| crystal | symmetry | case | theory | computed minimum vertical band gap [eV] |
|---|---|---|---|---|
| BaNiO2(100) | Cmcm, no. 63 | thickness t = 11.3 Å | r²SCAN+rVV10 | 0.360 |
| SrLaAgSTe2 | Cmcm, no. 63 | - | PBEsol | 1.215 |
| Mg2Cd3Se2Te3(100) | Imm2, no. 44 | thickness t = 4.5 Å | HSE06 | 2.747 |
| CaCuSb(11-20) | P63/mmc, no. 194 | thickness t = 6.6 Å | HSE06 | 1.118 |
| YInSe2(11-20) | R3m, no. 160 | thickness t = 4.0 Å | r²SCAN+SOC | 2.383 |
| HBiSe2O6 | Cc | sheet, 2 layers | rVV10 | 2.990 |
| Cd6Se5Te | P31m | (10-10) surface, 6.5 Å film | r²SCAN | 2.138 |
| CdHgS2 | I-42d, no. 122 | - | HISS | 1.639 |
| Ga2AlAs3 | Cc | (010) surface, 10.4 Å film | HSE06 | 1.962 |
| Pb2CdSnTe4(11-20) | R3m, no. 160 | thickness t = 8.9 Å | HSE06 | 1.248 |
| PbCd4Te5 | Imm2 | - | r²SCAN | 1.754 |
| Ca4N2ClI(11-20) | R-3m, no. 166 | thickness t = 7.4 Å | r²SCAN | 1.621 |
| RbI3(010) | Pnma, no. 62 | thickness t = 13.1 Å | HISS | 3.180 |
| zinc-blende BePo(110) | - | thickness t = 8.2 Å | HISS+SOC | 2.367 |
| Cu2InAlTe4(100) | I-42m, no. 121 | thickness t = 12.2 Å | optPBE-vdW | 0.829 |
| Tl5Br4I(100) | C2/m, no. 12 | thickness t = 20.3 Å | HSE06 | 3.030 |